Computed values

Compound & Space group & System & Theory & Remark & Result \\
\hline
trigonal Cd₂SeTe & No. 156 & ε_biax = +1.6% in the (0001) plane & PBEsol & - & calculated smallest direct gap 0.212 eV \\
trigonal SnSiC₂ & No. 156 & - & MACE-MPA-0 (machine-learned potential) & without LO-TO splitting & highest zone-center phonon frequency 763 cm-1 \\
cubic La₂NiMnS₆ & No. 225 & pressurized to 2.5 GPa & PBEsol & - & lattice constant a 8.960 Å; density 5.391 g/cm³; mean distance to the nearest neighbour 2.415 Å; shortest distance from Ni to its first shell of neighbours 2.222 Å; longest distance from Ni to its first shell of neighbours 2.222 Å; change in volume -2.352 % \\
orthorhombic W₂MoO₉ & No. 65 & ε_biax = +2% in the (010) plane & PET-OMAD-S (machine-learned potential) & - & volume 15.5 Å³/atom \\
rhombohedral TiAl₂NbCo₈ & No. 160 & - & LDA & - & density of states within about 0.4 eV of the Fermi level 1.353 states/eV per atom; spin polarisation near the Fermi level -21.64 %; largest spin moment on one atom 0.745 μB \\
rhombohedral Zn₇SeTe₆ & No. 166 & - & PET-OMAD-S (machine-learned potential) & - & lowest optical phonon at the zone centre (negative if imaginary) -48.73 cm⁻¹ \\
LiInO2 & I41/amd & +3% biaxial strain in the (001) plane & PBEsol & - & mean electron effective mass 0.31 m_e \\
trigonal BiTaC₂ & No. 156 & - & LDA & - & volume 17.0 Å³/atom \\
W2SeTe3 & P3m1 & - & r2SCAN+rVV10 & - & volume 24.3 Å³/atom \\
WMoS2Te2 & P-6m2 & at 6 GPa & PBE+D3(BJ) & - & lowest optical phonon at the zone centre (negative if imaginary) 44.91 cm⁻¹ \\
triclinic ZrTi₃O₈ & No. 1 & in the unit cell of Hf₃ZrO₈ & r2SCAN & - & calculated smallest direct gap 2.777 eV \\
hexagonal Ti₆GaAs & No. 187 & ε_biax = -1% in the (0001) plane & LDA & - & density of states within about 0.2 eV of the Fermi level 0.921 states/eV per atom \\
YMoSe3 & P3m1 & +1.5% uniaxial strain along [11-20] & LDA & - & calculated band gap 0.00 eV \\
hexagonal InGaSeTe & No. 187 & - & r2SCAN+rVV10 & doubtful: it includes the strain energy of another functional's geometry & formation energy -0.47 eV/atom \\
cubic CoCu & No. 221 & - & PBEsol & - & volume 10.9 Å³/atom \\
GaAlP2 & R3m & on the lattice of GaAlAs2 & PBE & - & elastic constant C33 110.6 GPa; elastic constant C44 38.93 GPa; Poisson's ratio (Hill average) 0.127; longitudinal speed of sound in a polycrystal 6.003 km/s; transverse speed of sound in a polycrystal 3.924 km/s; elastic Debye temperature 445.9 K \\
tetragonal Mg₂HgZnO₄ & No. 99 & - & r2SCAN & doubtful & density of states within about 0.2 eV of the Fermi level 0.023 states/eV per atom \\
rock-salt zirconium(III) nitride & No. 225 & under biaxial strain of +4.5% in the (110) plane, other dimensions fixed & r2SCAN & without LO-TO splitting & highest zone-center phonon frequency 425 cm-1 \\
monoclinic Bi₄SeTe₅ & No. 8 & - & vdW-DF-C09 & doubtful: it includes the strain energy of another functional's geometry & formation energy -0.18 eV/atom \\
tetragonal AgPdSn & No. 139 & - & PBEsol & - & bulk modulus 120 GPa \\
cubic Ge₃TiO₈ & No. 215 & - & PBE0 & - & calculated smallest direct gap 3.003 eV \\
trigonal Mg₂STe & No. 156 & ε_biax = +2.4% in the (112̄0) plane & SCAN & - & calculated band gap 1.74 eV \\
In2B4N5As & P3m1 & - & PBE+D3 & doubtful: it includes the strain energy of another functional's geometry & formation energy -0.23 eV/atom \\
Zn2GaIn3O8 & Cm & - & PBE & - & mean distance from the In site to its first shell of neighbours 2.195 Å \\